Simulation summary

| Compound | Space group | Method | Remark | Energy of formation [eV per atom] |
|---|---|---|---|---|
| As2Se5 (diarsenic pentaselenide) | Fdd2, No. 43 | MS2 | doubtful: it includes the strain energy of another functional's geometry | -0.04 |